Simulation summary

Hf on Ni's site in amorphous Ni50Zr50, mean over sites by RPBE on r²SCAN geometries (remark: not checked against measurements; a learned potential made the glass; only 1 site gave a value; sites were chosen for an easy hop of the host's atom) → barrier to hop into a neighbouring Ni vacancy 0.08 eV